First-principles data

## sodium thallide in No. 63, (111) surface
r²SCAN+rVV10 results
γ_surf: 0.4 J m⁻²

## CsTlMnCl4 (cesium thallium manganese chloride) in No. 11, (011) surface
r²SCAN+U+rVV10 results
γ_surf: 0.2 J m⁻²